aminated m-HfO2(001) surface with bridging NH2 and bridging OH coverages of 3.8 and 3.8 nm⁻², respectively, surface Hf atom (bonded to 5 O and N, and to F of the adsorbate; 1.2 Å below the adsorbate-free surface's top heavy atom) beside reacted HF (split into F (on Hf) and H (on N)), coverage = 0.95/nm2
functional: r2SCAN ΔSCF on r2SCAN+rVV10 geometries
remark: its lab check passed, but had no case like this; the surface is metastable, as it has a lower form; its calibration, in a metal, may not carry over; other products may be lower; less sure for a transition metal in a compound
Hf 4f7/2 BE (vs. E_vac of the adsorbate-free surface, one-point calibration to experiment): 20.88 eV